First-principles data

With r2SCAN+D3(BJ), we obtain for TaWO4 (Cm) a density of states within about 0.2 eV of the Fermi level of 0.330 states/eV per atom. With DFT-PBEsol, we obtain for tetragonal IrCo<sub>14</sub>Ni (P4/mmm) a lattice constant a of 4.955 Å and a lattice constant c of 6.972 Å. Calculations on orthorhombic GaAl<sub>4</sub>PAs<sub>4</sub> (Imm2) with DFT (r2SCAN) (remark: doubtful) yield a mean electron mass of 0.33 m_e. With r2SCAN+rVV10, we obtain for Cd<sub>Li</sub> in cubic LiCl (F-43m) (1 of 27 replaced) a substitution energy of 3.9 eV. Calculations on Te substituting for W in WO3 (P-421m) (1 in 8) with DD-RSH-CAM yield a theoretical widest gap near the Fermi level of 3.766 eV and a theoretical gap between filled and empty levels of 3.766 eV. Measurements on undoped WO3 (P21/c) find a band gap of 2.7 eV. With DFT-PBEsol, we obtain for rhombohedral Ti<sub>3</sub>GaO<sub>6</sub> (R3) (remark: doubtful: two programs disagree under PBEsol) a density of states within about 0.4 eV of the Fermi level of 0.523 states/eV per atom, a spin polarisation near the Fermi level of 27.84 % and a largest spin moment on one atom of 0.593 μB. Calculations on an orthorhombic YB<sub>2</sub>C(0 1 0) slab (Pbam) (3.4 Å thick layer) with hybrid DFT (HSE06) (remark: doubtful: it includes the strain energy of another functional's geometry) yield a surface energy of 2.6 J/m2. Calculations on a trigonal ordered Rb<sub>0.5</sub>K<sub>2.5</sub>P(11-20) slab (P3m1) (8.5 Å thick layer) with hybrid DFT (HSE06) yield a theoretical band gap of 0.2 eV. Calculations on orthorhombic ZrRhGe (Pnma) with DFT (r2SCAN) yield a density of states within about 0.4 eV of the Fermi level of 0.605 states/eV per atom. Calculations on tetragonal Rb<sub>2</sub>AgAuH<sub>6</sub> (I4/mmm) with DFT (r2SCAN) yield a hole mass (harmonic mean over directions) of 0.404 m_e. Calculations on Co2RuNiCu3 (Amm2) with DFT (r2SCAN) (remark: doubtful) yield an energy of formation of 0.1 eV/atom. Calculations on monoclinic Au<sub>2</sub>Cu<sub>8</sub>Ge (C2/m) with r2SCAN+SOC yield a density of states within about 0.4 eV of the Fermi level of 0.307 states/eV per atom.